Calculated properties

compound	space group	system	functional	result
MgZr3N	Pmmm	under an applied pressure of 4 GPa	r²SCAN	longest Zr bond length in the first coordination shell 2.237 Å; volumetric change -3.594 %
HfZrPt2Ga4	Amm2	under an applied pressure of 4 GPa	r²SCAN	longest Zr bond length in the first coordination shell 3.532 Å; volumetric change -2.387 %
ZrScRh10	C2/m	-1.5% [100] uniaxial strain	r²SCAN	longest Zr bond length in the first coordination shell 2.817 Å; average lateral strain 0.542 %
ZrTi2O6	Cm	under an applied pressure of 2.5 GPa	r²SCAN	longest Zr bond length in the first coordination shell 2.344 Å; volumetric change -1.358 %
Hf2ZrGa3	Cmmm	+0.75% biaxial strain parallel to (001)	r²SCAN	longest Zr bond length in the first coordination shell 3.036 Å; ε_⊥ (normal to the (001) plane) -0.705 %
ZrW2S5Se	Cm	under an applied pressure of 6 GPa	r2SCAN+rVV10	longest Zr bond length in the first coordination shell 2.627 Å; volumetric change -10.08 %
Pb2HfZrO6	P1	-	PBEsol	longest Zr bond length in the first coordination shell 2.246 Å
ZrS3	P2_1/m	-1.2% biaxial strain parallel to (001)	r2SCAN+D3(BJ)	longest Zr bond length in the first coordination shell 2.696 Å; ε_⊥ (normal to the (001) plane) 0.681 %
ZrTiSe4	P2/m	+3% biaxial strain parallel to (100)	rVV10	longest Zr bond length in the first coordination shell 2.731 Å; ε_⊥ (normal to the (100) plane) -1.884 %
ZrSe3	P2_1/m	+3% biaxial strain parallel to (001)	r2SCAN+D3(BJ)	longest Zr bond length in the first coordination shell 2.953 Å; ε_⊥ (normal to the (001) plane) -1.640 %
HfZrCoNi	Amm2	+1% biaxial strain in the (001) plane	r²SCAN	longest Zr bond length in the first coordination shell 2.699 Å; ε_⊥ (normal to the (001) plane) -1.382 %
KZrF5	Immm	-	r²SCAN	longest Zr bond length in the first coordination shell 2.094 Å
ZrTi3Si4	Cm	+1% uniaxial strain along [100]	r²SCAN	longest Zr bond length in the first coordination shell 2.883 Å; average lateral strain -0.255 %
Zr3S3SeTe2	Cm	+1.5% biaxial strain parallel to (001)	r2SCAN+D3(BJ)	longest Zr bond length in the first coordination shell 2.961 Å; ε_⊥ (normal to the (001) plane) -0.795 %
Zr2SSe2Te	Cm	-1% [010] uniaxial strain	r2SCAN+D3(BJ)	longest Zr bond length in the first coordination shell 2.900 Å; average lateral strain 0.173 %
TiZr2S2Se4	C2/m	+1.5% biaxial strain in the (010) plane	rVV10	longest Zr bond length in the first coordination shell 2.722 Å; ε_⊥ (normal to the (010) plane) -0.459 %
HfZr4	Immm	+1% biaxial strain parallel to (010)	r²SCAN	longest Zr bond length in the first coordination shell 3.352 Å; ε_⊥ (normal to the (010) plane) -0.628 %
ZrGeO4	Cmmm	-3% biaxial strain parallel to (001)	r²SCAN	longest Zr bond length in the first coordination shell 2.061 Å; ε_⊥ (normal to the (001) plane) 2.284 %
Zr8AgAuIn2	C2/m	+3% biaxial strain parallel to (001)	r²SCAN	longest Zr bond length in the first coordination shell 3.201 Å; ε_⊥ (normal to the (001) plane) -4.291 %
ZrTi2SnS8	P2/m	-0.75% biaxial strain parallel to (001)	r2SCAN+D3(BJ)	longest Zr bond length in the first coordination shell 2.570 Å; ε_⊥ (normal to the (001) plane) 0.392 %
Zr2Ta2SiGe	Imma	+1% biaxial strain parallel to (001)	r²SCAN	longest Zr bond length in the first coordination shell 2.849 Å; ε_⊥ (normal to the (001) plane) -0.476 %
Zr2PbGeS6Se2	Cm	+0.5% biaxial strain parallel to (100)	r2SCAN+D3(BJ)	longest Zr bond length in the first coordination shell 2.872 Å; ε_⊥ (normal to the (100) plane) -0.523 %